Calculated properties

Within r²SCAN, tetragonal HfTi3Ga4Sb4 in I4mm is found to have a density of electronic states g(E) within roughly 0.4 eV on either side of the Fermi level of 0.729 states/eV per atom, a highest phonon frequency at q = 0 for the cell used in the calculation of 253.5 cm-1 and a formation energy referenced to the P4/nmm phases of TiGaSb and HfGaSb of 8.021 meV per atom.
Within PBEsol, orthorhombic Sr2Mg2PdPtSi4 in C222 is found to have a density of electronic states g(E) within roughly 0.4 eV on either side of the Fermi level of 0.353 states/eV per atom, a Hill-averaged shear modulus GH of 53.89 GPa, a Young's modulus (Voigt–Reuss–Hill average) of 133.9 GPa, a highest phonon frequency at q = 0 for the cell used in the calculation of 404.3 cm-1, a formation energy referenced to the I-4m2 phases of SrMgPdSi2 and SrMgPtSi2 of -0.983 meV per atom and a Poisson's ratio (Voigt–Reuss–Hill average) of 0.243.